DFT results

Compound	Case	Method	Remark	Shortest bond from adsorbate N to surface Sr [Å]	Largest change in Si-N bond length on adsorption [Å]	Largest change in C-N bond length on adsorption [Å]	Largest change in Si-C bond length on adsorption [Å]
SiMe3(NMe2) adsorbed on bare tetragonal SrTiO3(001), SrO-ended	0.83 intact molecules per nm²	r2SCAN+rVV10	the real surface's reconstruction is left out	2.83	0.027	0.018	-0.012